Computed values

r2SCAN gives MnFe₂Co₃ (space group P-3m1) a shear modulus of 127 GPa and a Young's modulus of 317 GPa.
a calculation of effective masses (r2SCAN on HSE06's structure, without spin-orbit coupling) gives TiSn₂O₆ (space group P4₂/mnm) a holes' distance to the next band at their edge of 0.70 eV.
r2SCAN predicts that Mn₂Co₃IrSi₂ (space group P-4m2) has a volume of 11.6 Å³ per atom.
r2SCAN gives Mg₃MnNi₅ (space group P-3m1) a formation energy of -0.16 eV per atom.